Calculated properties

Task: estimate the r2SCAN result for DySr2NaF8 [I-4m2] (remark: 4f levels left out).
Answer: energy above the hull (EAH) 25 meV per atom and ρ_calc 4.83 g/cm³